Simulation summary

| compound | case | method | remark | isotropic ¹¹⁵In hyperfine coupling [MHz] | principal ¹¹⁵In hyperfine value (smallest in size) [MHz] | principal ¹¹⁵In hyperfine value (middle in size) [MHz] | principal ¹¹⁵In hyperfine value (largest in size) [MHz] |
|---|---|---|---|---|---|---|---|
| low-density amorphous InGaZnO$_4$ (5.24 g/cm³) | In atom (neighbours O at 2.02, 2.08, 2.12 and 2.15 Å; nearest metal Zn at 3.28 Å; 6.05 Å from the defect) at an O vacancy (charge +1; the missing O was bonded to 1 In, 1 Ga and 1 Zn; nearest metals In at 1.8 Å, Zn at 2.1 Å, Ga at 2.8 Å, In at 3.0 Å and Ga at 3.3 Å) | HSE06 on r2SCAN geometries | not checked against measurements; a learned potential made the glass; this method's Ga and In couplings were 30 to 70% too small in two measured radicals; the isotropic part lacks core polarization; this form is never the stable one in HSE06 | 24.7 | 24.4 | 24.5 | 25.1 |
| amorphous indium-zinc oxide (2:1 In:Zn) | In atom (neighbours O at 2.08, 2.09, 2.14, 2.18 and 2.19 Å; nearest metal Zn at 3.07 Å; 4.25 Å from the defect) at interstitial H (charge 0; as H on metal; nearest metals Zn at 1.7 Å, In at 2.3 Å, Zn at 2.4 Å, Zn at 2.6 Å and In at 3.2 Å) | LAK on r2SCAN geometries | a learned potential made the glass; the structure isn't a minimum in HSE06; the isotropic part lacks core polarization; this form is never the stable one in HSE06 | -63.4 | -62.0 | -63.7 | -64.6 |
| amorphous indium-zinc oxide (5:1 In:Zn) | In atom (neighbours O at 2.12, 2.18, 2.22, 2.25 and 2.30 Å; nearest metal Zn at 2.88 Å; 1.95 Å from the defect) with the most spin in its sphere at an O vacancy (charge +1; the missing O was bonded to 1 In and 2 Zn; nearest metals Zn at 1.8 Å, In at 2.0 Å, Zn at 2.3 Å, In at 3.1 Å and In at 3.6 Å) | HSE06 on r2SCAN geometries | not checked against measurements; a learned potential made the glass; it may ionize in a larger cell; this method's Ga and In couplings were 30 to 70% too small in two measured radicals; the isotropic part lacks core polarization; this form is never the stable one in HSE06 | 2336 | 2257 | 2262 | 2489 |
| amorphous In-Ga-Zn oxide (In:Ga:Zn = 1:1:2) | In atom (neighbours O at 2.13, 2.13, 2.16, 2.17 and 2.21 Å; nearest metal Zn at 2.95 Å; 6.56 Å from the defect) at an O vacancy holding one H (charge 0; as H on metal; the missing O was bonded to 1 In and 2 Zn; nearest metals Zn at 1.8 Å, Zn at 2.2 Å, Zn at 2.8 Å, In at 3.0 Å and Zn at 3.3 Å) | LAK on r2SCAN geometries | not checked against measurements; a learned potential made the glass; it may ionize in a larger cell; the isotropic part lacks core polarization; this form is never the stable one in HSE06 | 111 | 110 | 110 | 112 |
| amorphous In-Ga-Zn oxide (In:Ga:Zn = 2:1:3) | In atom (neighbours O at 2.08, 2.08, 2.12, 2.15 and 2.33 Å; nearest metal Ga at 3.00 Å; 4.99 Å from the defect) at an O vacancy (charge +1; the missing O was bonded to 1 In and 2 Zn; nearest metals Zn at 1.5 Å, In at 2.0 Å, Zn at 2.6 Å, Zn at 3.3 Å and Zn at 3.4 Å) | HSE06 on r2SCAN geometries | not checked against measurements; a learned potential made the glass; it may ionize in a larger cell; this method's Ga and In couplings were 30 to 70% too small in two measured radicals; the isotropic part lacks core polarization; this form is never the stable one in HSE06 | 92.0 | 90.0 | 90.0 | 97.0 |
| a-InGaZnO (In:Ga:Zn = 1:3:6) | In atom (neighbours O at 2.06, 2.14, 2.16, 2.18 and 2.25 Å; nearest metal Zn at 3.04 Å; 5.19 Å from the defect) at an O vacancy holding one H (charge 0; as H on metal; the missing O was bonded to 1 Ga and 3 Zn; nearest metals Zn at 1.6 Å, Zn at 1.7 Å, Zn at 1.8 Å, Zn at 3.5 Å and Zn at 3.5 Å) | HSE06 on r2SCAN geometries | not checked against measurements; a learned potential made the glass; this method's Ga and In couplings were 30 to 70% too small in two measured radicals; the isotropic part lacks core polarization; this form is never the stable one in HSE06 | 36.8 | 34.8 | 35.2 | 40.5 |
| amorphous indium-gallium oxide (1:1 In:Ga) | In atom (neighbours O at 2.07, 2.10, 2.10, 2.16 and 2.26 Å; nearest metal In at 3.17 Å; 5.02 Å from the defect) at an O vacancy (charge +1; the missing O was bonded to 1 In and 2 Ga; nearest metals In at 1.5 Å, Ga at 1.8 Å, Ga at 3.5 Å, Ga at 3.5 Å and In at 3.5 Å) | r²SCAN | not checked against measurements; a learned potential made the glass; this method's Ga and In couplings were 30 to 70% too small in two measured radicals; the isotropic part lacks core polarization; this form is never the stable one in HSE06 | 50.3 | 46.8 | 47.7 | 56.4 |
| a-InGaZnO (In:Ga:Zn = 5:1:3) | In atom (neighbours O at 2.09, 2.10, 2.15, 2.15 and 2.27 Å; nearest metal Zn at 3.09 Å; 5.23 Å from the defect) at an O vacancy (charge +1; the missing O was bonded to 3 In and 1 Zn; nearest metals Zn at 1.8 Å, In at 2.2 Å, In at 2.3 Å, In at 2.5 Å and In at 3.6 Å) | r²SCAN | not checked against measurements; a learned potential made the glass; it may ionize in a larger cell; this method's Ga and In couplings were 30 to 70% too small in two measured radicals; the isotropic part lacks core polarization; this form is never the stable one in HSE06 | 90.1 | 88.9 | 89.3 | 92.1 |
| a-InGaZnO (In:Ga:Zn = 4:1:1) | In atom (neighbours O at 2.08, 2.19, 2.20, 2.21 and 2.25 Å; nearest metal Zn at 3.01 Å; 5.06 Å from the defect) at an O vacancy (charge +1; the missing O was bonded to 2 In and 1 Ga; nearest metals In at 1.9 Å, In at 2.0 Å, Ga at 2.8 Å, In at 3.2 Å and In at 4.0 Å) | LAK on r2SCAN geometries | not checked against measurements; a learned potential made the glass; it may ionize in a larger cell; the isotropic part lacks core polarization; this form is never the stable one in HSE06 | 71.6 | 70.4 | 70.6 | 73.8 |
| a-InGaZnO (In:Ga:Zn = 1:2:1) | In atom (neighbours O at 2.05, 2.13, 2.15, 2.17, 2.23 and 2.63 Å; nearest metal Ga at 3.12 Å; 3.2 Å from the defect) at interstitial H (charge 0; as H on metal; nearest metals Zn at 1.8 Å, Ga at 2.2 Å, In at 3.2 Å, In at 3.3 Å and Ga at 3.3 Å) | r²SCAN | a learned potential made the glass; the structure isn't a minimum in HSE06; this method's Ga and In couplings were 30 to 70% too small in two measured radicals; the isotropic part lacks core polarization; this form is never the stable one in HSE06 | -20.5 | -20.1 | -20.3 | -21.1 |
| amorphous indium-zinc oxide (1:2 In:Zn) | In atom (neighbours O at 2.07, 2.07, 2.09 and 2.14 Å; nearest metal Zn at 3.12 Å; 2.29 Å from the defect) at an O vacancy (charge +1; the missing O was bonded to 2 In and 1 Zn; nearest metals Zn at 1.7 Å, In at 1.8 Å, In at 2.3 Å, In at 3.3 Å and Zn at 3.6 Å) | HSE06 on r2SCAN geometries | not checked against measurements; a learned potential made the glass; this method's Ga and In couplings were 30 to 70% too small in two measured radicals; the isotropic part lacks core polarization; this form is never the stable one in HSE06 | 58.0 | 53.0 | 53.9 | 67.1 |
| a-InGaZnO (In:Ga:Zn = 4:2:3) | In atom (neighbours O at 2.07, 2.07, 2.10 and 2.16 Å; nearest metal In at 3.09 Å; 2.15 Å from the defect) at an O vacancy (charge +1; the missing O was bonded to 2 In and 1 Zn; nearest metals In at 2.0 Å, Zn at 2.1 Å, In at 2.2 Å, Ga at 3.5 Å and In at 3.5 Å) | LAK on r2SCAN geometries | not checked against measurements; a learned potential made the glass; it may ionize in a larger cell; the isotropic part lacks core polarization; this form is never the stable one in HSE06 | 1015 | 985 | 990 | 1069 |
| amorphous In-Ga oxide (In:Ga = 2:1) | In atom (neighbours O at 2.07, 2.14, 2.15 and 2.22 Å; nearest metal Ga at 3.05 Å; 2.13 Å from the defect) with the most spin in its sphere at an O vacancy (charge +1; the missing O was bonded to 4 In; nearest metals In at 2.1 Å, In at 2.2 Å, In at 2.4 Å, In at 2.5 Å and Ga at 3.4 Å) | HSE06 on r2SCAN geometries | not checked against measurements; a learned potential made the glass; it may ionize in a larger cell; this method's Ga and In couplings were 30 to 70% too small in two measured radicals; the isotropic part lacks core polarization; this form is never the stable one in HSE06 | 1592 | 1552 | 1557 | 1668 |
| amorphous In-Ga-Zn oxide (In:Ga:Zn = 3:2:1) | In atom (neighbours O at 2.10, 2.15, 2.16, 2.21, 2.24 and 2.28 Å; nearest metal Ga at 2.99 Å; 3.65 Å from the defect) at an O vacancy (charge +1; the missing O was bonded to 1 In, 1 Ga and 1 Zn; nearest metals Zn at 2.1 Å, In at 2.4 Å, Ga at 2.4 Å, Ga at 2.6 Å and Zn at 3.2 Å) | HSE06 on r2SCAN geometries | not checked against measurements; a learned potential made the glass; this method's Ga and In couplings were 30 to 70% too small in two measured radicals; the isotropic part lacks core polarization; this form is never the stable one in HSE06 | 43.9 | 42.7 | 43.1 | 45.8 |
| a-InGaZnO (In:Ga:Zn = 2:1:2) | In atom (neighbours O at 1.99, 2.02, 2.10 and 2.10 Å; nearest metal Zn at 3.17 Å; 3.18 Å from the defect) at interstitial H (charge 0; as H on metal; nearest metals Zn at 1.7 Å, Zn at 2.8 Å, Ga at 2.9 Å, In at 3.2 Å and In at 3.3 Å) | LAK on r2SCAN geometries | a learned potential made the glass; the structure isn't a minimum in HSE06; the isotropic part lacks core polarization; this form is never the stable one in HSE06 | -26.0 | -25.0 | -25.9 | -27.3 |
| amorphous indium-zinc oxide (1:1 In:Zn) | In atom (neighbours O at 2.09, 2.12, 2.19, 2.19 and 2.20 Å; nearest metal Zn at 3.04 Å; 2.13 Å from the defect) at an O vacancy (charge +1; the missing O was bonded to 2 In and 2 Zn; nearest metals Zn at 1.9 Å, In at 2.0 Å, In at 2.1 Å, Zn at 2.3 Å and Zn at 3.1 Å) | r²SCAN | not checked against measurements; a learned potential made the glass; it may ionize in a larger cell; this method's Ga and In couplings were 30 to 70% too small in two measured radicals; the isotropic part lacks core polarization; this form is never the stable one in HSE06 | 392 | 367 | 370 | 439 |
| amorphous indium-gallium oxide (3:1 In:Ga) | In atom (neighbours O at 2.06, 2.09, 2.09 and 2.10 Å; nearest metal Ga at 3.18 Å; 2.3 Å from the defect) at an O vacancy (charge +1; the missing O was bonded to 4 In; nearest metals In at 2.0 Å, In at 2.3 Å, In at 2.6 Å, In at 3.4 Å and In at 3.9 Å) | HSE06 on r2SCAN geometries | not checked against measurements; a learned potential made the glass; it may ionize in a larger cell; this method's Ga and In couplings were 30 to 70% too small in two measured radicals; the isotropic part lacks core polarization; this form is never the stable one in HSE06 | 584 | 562 | 564 | 625 |
| amorphous In-Zn oxide (In:Zn = 1:5) | In atom (neighbours O at 2.13, 2.13, 2.15, 2.17 and 2.18 Å; nearest metal Zn at 2.97 Å; 5.35 Å from the defect) at an O vacancy (charge +1; the missing O was bonded to 4 Zn; nearest metals Zn at 1.9 Å, Zn at 1.9 Å, Zn at 2.0 Å, Zn at 2.1 Å and Zn at 3.5 Å) | r²SCAN | not checked against measurements; a learned potential made the glass; it may ionize in a larger cell; this method's Ga and In couplings were 30 to 70% too small in two measured radicals; the isotropic part lacks core polarization; this form is never the stable one in HSE06 | 54.3 | 53.5 | 53.6 | 55.8 |
| amorphous In-Ga-Zn oxide (In:Ga:Zn = 2:3:1) | In atom (neighbours O at 2.06, 2.09, 2.10, 2.32 and 2.41 Å; nearest metal Ga at 3.03 Å; 2.15 Å from the defect) at an O vacancy (charge +1; the missing O was bonded to 3 In; nearest metals In at 2.0 Å, In at 2.1 Å, In at 2.5 Å, Zn at 3.4 Å and Ga at 3.5 Å) | HSE06 on r2SCAN geometries | not checked against measurements; a learned potential made the glass; this method's Ga and In couplings were 30 to 70% too small in two measured radicals; the isotropic part lacks core polarization; this form is never the stable one in HSE06 | 964 | 930 | 935 | 1028 |
| amorphous In-Ga-Zn oxide (In:Ga:Zn = 3:1:2) | In atom (neighbours O at 2.08, 2.12, 2.15, 2.16 and 2.24 Å; nearest metal Zn at 3.17 Å; 2.75 Å from the defect) at interstitial H (charge 0; as H on metal; nearest metals Zn at 1.8 Å, In at 2.3 Å, In at 2.8 Å, Zn at 3.0 Å and Ga at 3.1 Å) | r²SCAN | a learned potential made the glass; the structure isn't a minimum in HSE06; this method's Ga and In couplings were 30 to 70% too small in two measured radicals; the isotropic part lacks core polarization; this form is never the stable one in HSE06 | -68.5 | -66.9 | -67.7 | -71.0 |
| a-InGaZnO (In:Ga:Zn = 2:1:1) | In atom (neighbours O at 2.08, 2.08, 2.18, 2.18 and 2.55 Å; nearest metal Zn at 3.18 Å; 4.01 Å from the defect) at an O vacancy (charge +1; the missing O was bonded to 3 In and 1 Ga; nearest metals In at 1.9 Å, In at 2.0 Å, Ga at 2.4 Å, In at 2.8 Å and Zn at 3.3 Å) | r²SCAN | not checked against measurements; a learned potential made the glass; it may ionize in a larger cell; this method's Ga and In couplings were 30 to 70% too small in two measured radicals; the isotropic part lacks core polarization; this form is never the stable one in HSE06 | 101 | 100 | 100 | 104 |
| amorphous In-Ga oxide (In:Ga = 1:2) | In atom (neighbours O at 2.12, 2.15, 2.19, 2.24 and 2.51 Å; nearest metal Ga at 2.97 Å; 3.71 Å from the defect) at an O vacancy (charge +1; the missing O was bonded to 1 In and 2 Ga; nearest metals Ga at 1.7 Å, In at 1.9 Å, Ga at 2.3 Å, In at 2.7 Å and Ga at 3.5 Å) | LAK on r2SCAN geometries | not checked against measurements; a learned potential made the glass; the isotropic part lacks core polarization; this form is never the stable one in HSE06 | 654 | 629 | 632 | 701 |